{"formula": "Ag3CuAl2", "case": "(110)-oriented slab, roughly 9 angstroms thick, using the ordered phase's crystallographic axes, outermost silver atoms replaced by iridium", "xc": "vdW-DF2", "work function φ [eV]": 4.62}
{"formula": "Ca2ZnGa6", "sg": "C2/m", "case": "(110) surface, 10.1 Å film", "xc": "r2SCAN", "remark": "doubtful: the cells may differ in a second way, such as a distortion that only some of them made, so their differences needn't come from the stated change", "work function φ [eV]": 3.23}
{"formula": "W2PtPd3", "case": "(110) film, about 9 Å thick (on the ordered crystal's own axes), with Cu for the outermost Pd", "xc": "r2SCAN", "work function φ [eV]": 4.97}
{"formula": "Y3Au2Zn3", "case": "(010)-oriented slab, around 10 Å in thickness, indices relative to the ordered structure's axes", "xc": "BEEF-vdW", "work function φ [eV]": 3.38}
{"formula": "Nb3Ga2C (001)", "sg": "P4_132", "case": "5.3-Å-thick slab", "xc": "r2SCAN+D3(BJ)", "work function φ [eV]": 3.70}
{"formula": "HfPtGe", "sg": "P-62m", "case": "(10-10) surface, 5.8 Å film", "xc": "HSE06", "work function φ [eV]": 3.99}
{"formula": "Hf2Zr2VSe10", "sg": "C2/m", "case": "sheet, 2 layers", "xc": "r2SCAN+D3(BJ)", "work function φ [eV]": 5.91}
{"formula": "BaCrS2 (001)", "sg": "P4/nmm", "case": "9.0-Å-thick slab", "xc": "r2SCAN", "work function φ [eV]": 3.06}
{"formula": "Rh5Zn (101)", "sg": "P4/mmm", "case": "7.8-Å-thick slab", "xc": "PBEsol", "work function φ [eV]": 4.67}
{"formula": "SrRuPb2O6 (001)", "sg": "P2_1/c", "case": "12.4-Å-thick slab", "xc": "PBEsol", "work function φ [eV]": 3.87}
{"formula": "Y6CuSe3S2 (010)", "sg": "C2/m", "case": "17.8-Å-thick slab", "xc": "HISS", "work function φ [eV]": 2.59}
{"formula": "Co5Ni2", "case": "(001)-oriented slab, ~11 Å slab cut parallel to {210} of the cubic parent structure, with Fe occupying the outermost Co sites", "xc": "HSE06", "remark": "doubtful: the run may have ended in a false, metastable or unconverged electronic or spin state", "work function φ [eV]": 3.80}
{"formula": "AgCoF4 (010)", "sg": "Cmmm", "case": "7.2-Å-thick slab", "xc": "PBEsol", "remark": "not the ground state", "work function φ [eV]": 6.98}
{"formula": "TiPd4Ni3Ge4 (001)", "sg": "P-42m", "case": "6.4-Å-thick slab", "xc": "r2SCAN", "work function φ [eV]": 4.65}
{"formula": "Fe4Pt5Ni", "sg": "P4/mmm", "case": "(110) surface, 7.6 Å film", "xc": "PBEsol", "work function φ [eV]": 5.13}
{"formula": "RuIn3 (100)", "sg": "Pnma", "case": "10.9-Å-thick slab", "xc": "r2SCAN", "work function φ [eV]": 4.28}
{"formula": "CuPtSb (110)", "sg": "Cmce", "case": "9.8-Å-thick slab", "xc": "r2SCAN", "work function φ [eV]": 4.59}
{"formula": "VPd2Cu (110)", "sg": "P4/mmm", "case": "9.6-Å-thick slab", "xc": "LDA", "work function φ [eV]": 4.96}
{"formula": "La5In3 (101)", "sg": "I4/mcm", "case": "13.8-Å-thick slab", "xc": "r2SCAN", "work function φ [eV]": 3.17}
{"formula": "VZnGa2", "case": "(100)-oriented slab, about 9 Å thick, with titanium in place of the outermost vanadium", "xc": "HSE06", "remark": "doubtful", "work function φ [eV]": 4.37}
{"formula": "RuCuAl2", "sg": "Fm-3m", "case": "(110) surface, 8.4 Å film", "xc": "r2SCAN+SOC", "work function φ [eV]": 4.79}
{"formula": "Mo2SeTe3", "sg": "Pm", "case": "atomically thin sheet, thickness 1 layer", "xc": "SG4", "remark": "doubtful", "work function φ [eV]": 4.33}
{"formula": "Bi2Sb2S3Te3", "case": "neutral Bi antisite on the Te site (next to 2 Bi and 1 Sb) in a sheet, supercell of 20 atoms", "xc": "TASK", "remark": "doubtful", "work function φ [eV]": 5.11}
{"formula": "Ca2LaCu (110)", "sg": "P4mm", "case": "5.1-Å-thick slab", "xc": "LDA", "work function φ [eV]": 2.80}
{"formula": "Nb4CrN5 (001)", "sg": "I4/m", "case": "8.6-Å-thick slab", "xc": "r2SCAN+rVV10", "work function φ [eV]": 3.06}
{"formula": "SmSF (100)", "sg": "P4/nmm", "case": "5.8-Å-thick slab", "xc": "PBEsol", "work function φ [eV]": 5.44}
{"formula": "ZrTiAg", "case": "(101)-oriented slab, about 10 Å thick, with gold in place of the outermost silver", "xc": "HSE06", "remark": "doubtful", "work function φ [eV]": 3.91}
{"formula": "LaIrSbO (100)", "sg": "P4/nmm", "case": "8.4-Å-thick slab", "xc": "HSE06", "work function φ [eV]": 3.56}
{"formula": "Zr2Pd4ZnAl (10-10)", "sg": "P-3m1", "case": "7.4-Å-thick slab", "xc": "LDA", "work function φ [eV]": 4.22}
{"formula": "Nb6Ni7", "case": "(10-11)-oriented slab, thickness t ≈ 8 Å", "xc": "HSE06", "work function φ [eV]": 4.16}
{"formula": "La6RuTe5", "sg": "C2/m", "case": "(100) surface, 11.0 Å film", "xc": "r2SCAN", "work function φ [eV]": 2.83}
{"formula": "BaMgAg (001)", "sg": "Pnma", "case": "4.5-Å-thick slab", "xc": "HSE12s", "work function φ [eV]": 2.19}